Simulation summary

CsYSnCl6 (space group P312, No. 149), (11-20) facet, film thickness 3.6 Å by r2SCAN meta-GGA (remark: doubtful: it includes the strain energy of another functional's geometry) -> surface formation energy 0.19 J/m2
WRhPt (space group I4mm), (110) surface, 9.7 Å film by r2SCAN meta-GGA -> surface formation energy 2.84 J/m2
YNi4Sb2 (space group P4_2/mnm, No. 136), (100) facet, film thickness 7.4 Å by GGA-PBEsol -> surface formation energy 1.48 J/m2
Nb5Ge (space group Cmmm), (010) surface, 20.3 Å film by r2SCAN+SOC -> surface formation energy 2.67 J/m2
Y3Sb2Se (space group P-3m1, No. 164), (11-20) facet, film thickness 8.5 Å by HSE06 hybrid DFT (remark: doubtful: it includes the strain energy of another functional's geometry) -> surface formation energy 1.02 J/m2
ordered PbS0.5Se0.5 (space group I4_1/amd, No. 141), (110) facet, film thickness 10.6 Å by PET-MAD-S 1.6 (machine-learned potential) -> surface formation energy 0.49 J/m2
Sc5Co4Cu (space group P4/mmm, No. 123), (110) facet, film thickness 8.7 Å by DFT-LDA (remark: doubtful: it includes the strain energy of another functional's geometry) -> surface formation energy 1.86 J/m2
ZrMo3C2N2 (space group C2/m, No. 12), (010) facet, film thickness 4.4 Å by r2SCAN+SOC (remark: doubtful: it includes the strain energy of another functional's geometry) -> surface formation energy 2.70 J/m2
HfZr2N (space group Cmc2_1, No. 36), (100) facet, film thickness 8.0 Å by HSE06 hybrid DFT (remark: doubtful: it includes the strain energy of another functional's geometry) -> surface formation energy 2.21 J/m2
Cr2AlC (space group R3m), (11-20) surface, 4.2 Å film by GGA-PBEsol -> surface formation energy 2.93 J/m2
Ti3Sn (space group I4/mmm), (100) surface, 4.0 Å film by r2SCAN+D3(BJ) -> surface formation energy 2.00 J/m2
NbNiGe (space group Pnma, No. 62), (010) facet, film thickness 3.7 Å by r2SCAN+rVV10 -> surface formation energy 2.37 J/m2
Mg4Pd3Au (space group R-3m, No. 166), (11-20) facet, film thickness 11.2 Å by PET-OMAD-S (machine-learned potential) -> surface formation energy 1.06 J/m2
MoInO4 (space group Cmmm, No. 65), (010) facet, film thickness 13.6 Å by GGA-PBEsol (remark: doubtful: the cell isn't fully relaxed) -> surface formation energy 0.56 J/m2
ordered Hf0.25Zr0.25Ti0.5N (space group P4mm, No. 99), (110) facet, film thickness 6.6 Å by PET-MAD-S 1.6 (machine-learned potential) -> surface formation energy 1.36 J/m2
In2AlSb3 (space group Cmc2_1, No. 36), (100) facet, film thickness 8.9 Å by GGA-PBEsol -> surface formation energy 0.46 J/m2